Calculated properties

Q: What does DFT-LDA give for InAg4Sc5 (space group P4/mmm, tetragonal) (remark: doubtful: it includes the strain energy of another functional's geometry)?
A: The enthalpy of formation is -0.3 eV per atom.